Calculated properties

corundum (Al2O3), Ca_Al-Zr_Al, spin-1/2 center with charge -1 and roughly C3 symmetry
functional: r2SCAN on HSE06 geometries
total spin-up minus spin-down population of the Al atoms: 0.02 electrons
total spin-up minus spin-down population of the Ca atoms: 0.06 electrons
total spin-up minus spin-down population of the O atoms: 0.27 electrons
total spin-up minus spin-down population of the Zr atoms: 0.65 electrons